DFT results

r²SCAN ΔSCF on r²SCAN+rVV10 geometries run on clean α-Al2O3(0001), C atom (bonded to 3 H and Si; one of 6 alike) of intact adsorbed SiMe3(NHSiMe3), coverage 0.73 per nm² (remark: its lab check passed, but had no case like this) finished: BE(C 1s) relative to E_vac of the surface prior to adsorption (single-line experimental calibration) = 289.26 eV
r²SCAN ΔSCF on r²SCAN+rVV10 geometries run on bare Mo(110), C atom (in C3H9Si; bonded to 3 H and Si) of the adsorbed product of the step SiHMe3 → SiMe3* + H*, coverage 0.89 per nm² (remark: its lab check passed, but had no case like this; the product may have lower forms) finished: C 1s core-electron binding energy (CEBE) from EF on a scale anchored to one measured line = 283.82 eV
HSE06 ΔSCF on r²SCAN+rVV10 geometries run on α-quartz SiO2(0001) with 9.7 geminal silanols per nm², C atom (bonded to H, O and 2 C) of intact adsorbed AlMe2(OiPr), coverage 0.70 per nm² (remark: its lab check passed, but had no case like this) finished: BE(C 1s) relative to E_vac of the surface prior to adsorption (single-line experimental calibration) = 291.62 eV
PBEsol ΔSCF on r²SCAN+rVV10 geometries run on monoclinic HfO2(-111) hydroxylated to 2.3 bridged and 2.3 terminal OH groups/nm², C atom (in C2H7HfNO; bonded to 3 H and N; one of 2 alike) of the adsorbed product of the step (O)2Hf(NMe2)2* + H2O → (O)2Hf(NMe2)(OH)* + HNMe2 (earlier: Hf(NMe2)4 binds at O-H and loses NMe2 as HNMe2, then the grafted group loses NMe2 as HNMe2 to another O-H), coverage 0.76 per nm² (remark: its lab check passed, but had no case like this; the product may have lower forms) finished: BE(C 1s) relative to E_vac of the surface prior to adsorption (single-line experimental calibration) = 290.46 eV
r²SCAN ΔSCF on r²SCAN+rVV10 geometries run on bare W(110) slab, C atom (bonded to 3 H and Si; one of 3 alike) of intact adsorbed SiMe3(NMe2), coverage 0.88 per nm² (remark: its lab check passed, but had no case like this; the hole is probably overscreened in this small cell; a charge-transfer final state, so the main line may lie higher) finished: C 1s core-electron binding energy (CEBE) from EF on a scale anchored to one measured line = 285.20 eV
PBEsol ΔSCF on r²SCAN+rVV10 geometries run on bare a-InGaZnO4 surface, C atom (bonded to 3 H and C; one of 2 alike) of intact adsorbed Ru(EtCp)2, coverage 0.86 per nm² (remark: its lab check passed, but had no case like this; one small patch, and a learned potential made the glass; a bond of the surface opens) finished: BE(C 1s) relative to E_vac of the surface prior to adsorption (single-line experimental calibration) = 290.92 eV
PBEsol ΔSCF on r²SCAN+rVV10 geometries run on β-Si3N4(0001) surface with 6.0 NH2 and 6.0 NH groups per nm², C atom (bonded to O and 2 C) of intact adsorbed hexafluoroacetylacetone (enol), coverage 0.67 per nm² (remark: its lab check passed, but had no case like this; at best metastable, as a reacted form is lower) finished: BE(C 1s) relative to E_vac of the surface prior to adsorption (single-line experimental calibration) = 290.14 eV
PBEsol ΔSCF on r²SCAN+rVV10 geometries run on bare Ru(0001) slab, C atom (in C9H10O3Ru; bonded to 3 C, and to Ru of the surface) of reacted tricarbonyl(2,3-dimethylbutadiene)ruthenium (split into C8H10O2Ru (on Ru) and CO (on Ru)), coverage 0.99 per nm² (remark: its lab check passed, but had no case like this; other products may be lower) finished: C 1s core-electron binding energy (CEBE) from EF on a scale anchored to one measured line = 284.53 eV
RPBE ΔSCF on r²SCAN+rVV10 geometries run on bare, unpassivated (110) RuAl, C atom (bonded to 3 H and Al, and to Ru of the surface) of intact adsorbed AlMe2(OiPr), coverage 1.00 per nm² (remark: its lab check passed, but had no case like this; at best metastable, as a reacted form is lower) finished: C 1s core-electron binding energy (CEBE) from EF on a scale anchored to one measured line = 283.72 eV
PBEsol ΔSCF on r²SCAN+rVV10 geometries run on bare, unpassivated (100) TiN, C atom (in C2F3O2; bonded to 2 O and C) of reacted CF3COOH (split into C2F3O2 (on Ti) and H (on N)), coverage 0.86 per nm² (remark: its lab check passed, but had no case like this; other products may be lower) finished: C 1s core-electron binding energy (CEBE) from EF on a scale anchored to one measured line = 287.58 eV
r²SCAN ΔSCF on r²SCAN+rVV10 geometries run on dimerized Si(100) (2×1) fully covered by OH/H pairs, one per dimer, with the OH groups in line along one side of the row, C atom (in C4H8O; bonded to H, O and C, and to Si of the surface) of reacted butanal (inserted into a surface Si-Si bond), coverage 0.85 per nm² (remark: other products may be lower) finished: BE(C 1s) relative to E_vac of the surface prior to adsorption (single-line experimental calibration) = 290.00 eV
PBEsol ΔSCF on r²SCAN+rVV10 geometries run on bare Ir(111), C atom (in CH3Al; bonded to 3 H and Al) of reacted AlHMe2 (split into CH3Al (on Ir), H (on Ir) and CH3 (on Ir)), coverage 0.98 per nm² (remark: its lab check passed, but had no case like this; other products may be lower) finished: C 1s core-electron binding energy (CEBE) from EF on a scale anchored to one measured line = 283.34 eV